{"compound": "Ga1 Pt1 Sc1 Ti1", "space_group": "P4mm", "method": "DFT-PBEsol", "orientation-averaged ρλ product [10⁻¹⁶ Ω m²]": 12.87, "ρ0λ within the basal plane [10⁻¹⁶ Ω m²]": 13.95, "ρλ product along [001] [10⁻¹⁶ Ω m²]": 11.13, "Poisson's ratio (Voigt–Reuss–Hill average)": 0.300, "longitudinal sound speed in the polycrystalline material [km s⁻¹]": 4.812, "polycrystalline shear wave velocity [km s⁻¹]": 2.570}
{"compound": "Ga1 Si1 Ta1 Zn1", "space_group": "I4̄m2", "method": "DFT-PBEsol", "orientation-averaged ρλ product [10⁻¹⁶ Ω m²]": 14.77, "ρ0λ within the basal plane [10⁻¹⁶ Ω m²]": 13.18, "ρλ product along [001] [10⁻¹⁶ Ω m²]": 19.45, "Poisson's ratio (Voigt–Reuss–Hill average)": 0.260, "longitudinal sound speed in the polycrystalline material [km s⁻¹]": 5.224, "polycrystalline shear wave velocity [km s⁻¹]": 2.974}
{"compound": "Ba1 Ni2 Si1", "space_group": "R3̄m", "method": "DFT-PBEsol", "orientation-averaged ρλ product [10⁻¹⁶ Ω m²]": 10.44, "ρ0λ within the basal plane [10⁻¹⁶ Ω m²]": 7.666, "ρλ product along [001] [10⁻¹⁶ Ω m²]": 37.57, "Poisson's ratio (Voigt–Reuss–Hill average)": 0.336, "longitudinal sound speed in the polycrystalline material [km s⁻¹]": 4.347, "polycrystalline shear wave velocity [km s⁻¹]": 2.163}
{"compound": "La1 Ti2 Zn1", "space_group": "P4mm", "method": "DFT-PBEsol", "orientation-averaged ρλ product [10⁻¹⁶ Ω m²]": 9.497, "ρ0λ within the basal plane [10⁻¹⁶ Ω m²]": 8.103, "ρλ product along [001] [10⁻¹⁶ Ω m²]": 14.48, "Poisson's ratio (Voigt–Reuss–Hill average)": 0.287, "longitudinal sound speed in the polycrystalline material [km s⁻¹]": 4.491, "polycrystalline shear wave velocity [km s⁻¹]": 2.456}
{"compound": "Ir2 Nb1 Rh1", "space_group": "P4/mmm", "method": "DFT-PBEsol", "orientation-averaged ρλ product [10⁻¹⁶ Ω m²]": 10.93, "ρ0λ within the basal plane [10⁻¹⁶ Ω m²]": 10.48, "ρλ product along [001] [10⁻¹⁶ Ω m²]": 11.96, "Poisson's ratio (Voigt–Reuss–Hill average)": 0.242, "longitudinal sound speed in the polycrystalline material [km s⁻¹]": 5.982, "polycrystalline shear wave velocity [km s⁻¹]": 3.491}
{"compound": "HfLi2", "space_group": "P6/mmm", "method": "DFT-PBEsol", "orientation-averaged ρλ product [10⁻¹⁶ Ω m²]": 12.83, "ρ0λ within the basal plane [10⁻¹⁶ Ω m²]": 15.73, "ρλ product along [001] [10⁻¹⁶ Ω m²]": 9.378, "Poisson's ratio (Voigt–Reuss–Hill average)": 0.235, "longitudinal sound speed in the polycrystalline material [km s⁻¹]": 3.575, "polycrystalline shear wave velocity [km s⁻¹]": 2.104}
{"compound": "Cu2 Ir1", "space_group": "P3̄m1", "method": "DFT-PBEsol", "orientation-averaged ρλ product [10⁻¹⁶ Ω m²]": 7.937, "ρ0λ within the basal plane [10⁻¹⁶ Ω m²]": 7.497, "ρλ product along [001] [10⁻¹⁶ Ω m²]": 8.990, "Poisson's ratio (Voigt–Reuss–Hill average)": 0.316, "longitudinal sound speed in the polycrystalline material [km s⁻¹]": 5.070, "polycrystalline shear wave velocity [km s⁻¹]": 2.627}
{"compound": "LaAg2", "space_group": "I4/mmm", "method": "DFT-PBEsol", "orientation-averaged ρλ product [10⁻¹⁶ Ω m²]": 13.11, "ρ0λ within the basal plane [10⁻¹⁶ Ω m²]": 11.96, "ρλ product along [001] [10⁻¹⁶ Ω m²]": 16.23, "Poisson's ratio (Voigt–Reuss–Hill average)": 0.385}
{"compound": "Al2 V1 Zr1", "space_group": "I4/mmm", "method": "DFT-PBEsol", "orientation-averaged ρλ product [10⁻¹⁶ Ω m²]": 12.28, "ρ0λ within the basal plane [10⁻¹⁶ Ω m²]": 12.07, "ρλ product along [001] [10⁻¹⁶ Ω m²]": 12.74, "Poisson's ratio (Voigt–Reuss–Hill average)": 0.293}
{"compound": "Ba1 Ca3 Pd1", "space_group": "Pm3̄m", "method": "DFT-PBEsol", "orientation-averaged ρλ product [10⁻¹⁶ Ω m²]": 22.93, "Poisson's ratio (Voigt–Reuss–Hill average)": 0.292, "longitudinal sound speed in the polycrystalline material [km s⁻¹]": 3.554, "polycrystalline shear wave velocity [km s⁻¹]": 1.925, "Debye temperature from elastic constants [K]": 191.5}
{"compound": "Cd1 Pt3", "space_group": "P4/mmm", "method": "DFT-PBEsol", "orientation-averaged ρλ product [10⁻¹⁶ Ω m²]": 7.387, "ρ0λ within the basal plane [10⁻¹⁶ Ω m²]": 5.796, "ρλ product along [001] [10⁻¹⁶ Ω m²]": 16.39, "Poisson's ratio (Voigt–Reuss–Hill average)": 0.369, "longitudinal sound speed in the polycrystalline material [km s⁻¹]": 4.068, "polycrystalline shear wave velocity [km s⁻¹]": 1.854}
{"compound": "ZrTiRu", "space_group": "I4mm", "method": "DFT-PBEsol", "orientation-averaged ρλ product [10⁻¹⁶ Ω m²]": 9.102, "ρ0λ within the basal plane [10⁻¹⁶ Ω m²]": 7.415, "ρλ product along [001] [10⁻¹⁶ Ω m²]": 16.71, "Poisson's ratio (Voigt–Reuss–Hill average)": 0.310, "longitudinal sound speed in the polycrystalline material [km s⁻¹]": 5.650, "polycrystalline shear wave velocity [km s⁻¹]": 2.963}
{"compound": "Ag1 Ni1 Pt1 Ta1", "space_group": "I4̄m2", "method": "DFT-PBEsol", "orientation-averaged ρλ product [10⁻¹⁶ Ω m²]": 12.59, "ρ0λ within the basal plane [10⁻¹⁶ Ω m²]": 9.302, "ρλ product along [001] [10⁻¹⁶ Ω m²]": 42.90, "Poisson's ratio (Voigt–Reuss–Hill average)": 0.359}
{"compound": "ordered Hf₀.₅Ti₀.₅Ge", "space_group": "R3̄m", "method": "DFT-PBEsol", "orientation-averaged ρλ product [10⁻¹⁶ Ω m²]": 35.22, "ρ0λ within the basal plane [10⁻¹⁶ Ω m²]": 41.15, "ρλ product along [001] [10⁻¹⁶ Ω m²]": 27.34, "Poisson's ratio (Voigt–Reuss–Hill average)": 0.347, "longitudinal sound speed in the polycrystalline material [km s⁻¹]": 4.551, "polycrystalline shear wave velocity [km s⁻¹]": 2.204}
{"compound": "Ti4Al", "space_group": "I4/m", "system": "on the lattice of Zr4Al", "method": "DFT-r2SCAN", "orientation-averaged ρλ product [10⁻¹⁶ Ω m²]": 16.76, "ρ0λ within the basal plane [10⁻¹⁶ Ω m²]": 19.17, "ρλ product along [001] [10⁻¹⁶ Ω m²]": 13.39}
{"compound": "Ni1 Rh2 Sc1", "space_group": "P4/mmm", "method": "DFT-PBEsol", "orientation-averaged ρλ product [10⁻¹⁶ Ω m²]": 6.801, "ρ0λ within the basal plane [10⁻¹⁶ Ω m²]": 6.410, "ρλ product along [001] [10⁻¹⁶ Ω m²]": 7.746, "Poisson's ratio (Voigt–Reuss–Hill average)": 0.304, "longitudinal sound speed in the polycrystalline material [km s⁻¹]": 5.800, "polycrystalline shear wave velocity [km s⁻¹]": 3.079}